Simulation summary

formula	space group	case	method	net magnetic moment [μB/atom]
LaMnAs (lanthanum manganese arsenide)	P4/nmm	(1 0 0) surface plane, 6.0 Å thick layer	GGA-PBEsol	0.41
L21 MnCo2Si(1 1 0) slab	-	3.9 Å thick layer	GGA-PBE	1.10
MnCoSi	Pnma	(100) surface, 5.6 Å film	DFT-LDA	1.25
CdI2-type iron(II) bromide	P-3m1	2D slab, layer count 2	rVV10	1.33
iron rhodium	-	slab model of the (110) surface, roughly 10 Å in thickness, outermost Fe sites occupied by Al	GGA-PBEsol	1.28
Fe-Co-Ni compound FeCoNi2	Pmmm	(1 1 0) surface plane, 6.0 Å thick layer	GGA-PBE	1.43
CrTaTe4 (chromium tantalum telluride)	Pmn21	-	rev-vdW-DF2	0.46
SnVS3Se	Cm	2D slab, number of layers: 1	DFT-LDA	0.14